1. Zn2PN3 (Cmc2_1): PET-MAD-S 1.6+D3(BJ) (machine-learned potential) κ_l,avg (300 K) 33.11 W/m·K, average lattice thermal conductivity of the isotopically pure crystal at 300 K 35.52 W/m·K
2. In2CdAu9 (P-3m1): HISS theoretical bandgap 0.0 eV